the gas-phase dissociation AsCl3⁻ → AsCl2 + Cl⁻ / ωB97M-V//ωB97X-D3(BJ) (remark: not checked against measurements) / dissociation energy (T = 0 K) 1.33 eV
the gas-phase dissociation SiCl3(O2CH)⁺ → SiCl3⁺ + O2CH / ωB97M-V//ωB97X-D3(BJ) (remark: not checked against measurements) / dissociation energy (T = 0 K) 2.29 eV